First-principles data

rhombohedral Ti4TaC5 [R-3m], +3% uniaxial strain along [0001], other dimensions held | DFT (r2SCAN) | theoretical bandgap 0.00 eV
monoclinic Ni2PtFe2 [Cm], +3% biaxial strain in the (001) plane, other dimensions held | DFT (PBEsol) | density of states within about 0.2 eV of the Fermi energy 0.983 states/eV per atom | electron spin polarization in an energy window around EF -63.55 % | largest atomic spin magnetic moment 2.760 Bohr magnetons | mean in-plane stress (negative in compression) 12.75 GPa
rhombohedral PdBa4O6 [R-3c], +2.4% biaxial strain in the (10-10) plane, other dimensions held | DFT (r2SCAN) (remark: doubtful) | CBM effective mass 2.37 m_0
tetragonal Sn3CaSe2S2 [P4/mmm], +1% biaxial strain in the (001) plane | DFT-LDA | E(ε) − E(0) 2.401 meV atom⁻¹ | mean in-plane stress (negative in compression) 1.543 GPa
hexagonal VMoS4 [P-6m2], at 1.5 GPa | rev-vdW-DF2 | magnetic moment per atom 0.11 μ_B/atom
WZ InAs | GFN1-xTB (tight binding) | modulus of rigidity (Hill average) 14.65 GPa | E_Hill 40.25 GPa | single-crystal elastic constant C11 73.61 GPa | single-crystal elastic constant C12 44.41 GPa | single-crystal elastic constant C13 37.87 GPa | single-crystal elastic constant C33 90.74 GPa [experimental value: InAs (F-43m): Young's modulus = 74 GPa; InAs (zincblende, F-43m): shear modulus = 31.4 GPa (isotropic polycrystal average)]
γ-Li3PO4, -1% biaxial strain in the (001) plane | DFT (PBEsol) | CBM effective mass 0.62 m_0
GeSe, two-dimensional (2D) nanosheet, +4.8% uniaxial strain along a shortest lattice vector | HSEsol (remark: doubtful: the k-points may have missed a band edge, or a crossing of bands) | theoretical bandgap 1.01 eV
cubic NiFeW6 [Pm-3] | DFT (PBE) | magnetic moment per atom 0.28 μ_B/atom
orthorhombic Zr2BiLiSe6 [Pmm2], at 0.5 GPa | DFT (PBEsol) | maximum distance from Bi to its first-shell neighbors 2.891 Å | relative change in volume ΔV/V0 -1.146 %
WMo3Ir2Pt2 [Pmm2], +1.2% uniaxial strain along [010] | DFT (PBEsol) | lattice parameter a 4.421 Å | b-axis length 5.536 Å | c-axis length 4.846 Å | density ρ 17.45 g cm⁻³ | mean NN distance 2.722 Å | minimum distance from Mo to its nearest neighbors 2.722 Å
FeB-type TiSi [Pnma], at 5 GPa | optB88-vdW | density of states within about 0.2 eV of the Fermi energy 0.303 states/eV per atom
WTaTe4, two-dimensional (2D) nanosheet, -2% biaxial strain in its plane | LDA+SOC | density of states within about 0.2 eV of the Fermi energy 0.633 states/eV per atom
PtZrS2Se2, two-dimensional (2D) nanosheet | GFN1-xTB (tight binding) (remark: doubtful) | CBM effective mass 0.73 m_0
trigonal TiTaSi [P3_212] | PET-OMat-S (machine-learned potential) | bulk modulus 165 GPa
cubic TiHfSrBaO6 [F-43m], -2.4% biaxial strain in the (001) plane | DFT (PBEsol) | mean in-plane stress (negative in compression) -10.57 GPa
Ba3HgMnO6 [R-3c] | DFT (r2SCAN) | largest atomic spin magnetic moment 2.930 Bohr magnetons
Ge2SeTe, sheet, +1% uniaxial strain in its plane, at right angles to a shortest lattice vector | rev-vdW-DF2 | CBM effective mass 0.37 m_0
orthorhombic Mo2W [Fmmm], +2% uniaxial strain along [001], other dimensions held | PET-OMat-S (machine-learned potential) | E(ε) − E(0) 8.001 meV atom⁻¹ | applied uniaxial stress (σ > 0 for tension) 7.861 GPa
TiSeTe, two-dimensional (2D) nanosheet | DFT (PBEsol) | density of states within about 0.2 eV of the Fermi energy 0.446 states/eV per atom
Li2CrSiO5 [Pmn21] | PBE+U | lattice parameter a 6.522 Å | b-axis length 4.481 Å | c-axis length 6.282 Å
hexagonal MoZrS4 [P-6m2], -2.4% biaxial strain in the (0001) plane | DFT-LDA | V/N 18.0 Å³/atom
monoclinic NbTaY2O8 [P2], on the lattice of Sc2TaNbO8 | TPSS | theoretical minimum direct band gap 3.844 eV
hexagonal GaN | DFT (PBEsol) | theoretical minimum direct band gap 1.700 eV [experimental value: band gap = 3.4 eV (wurtzite, at Γ)]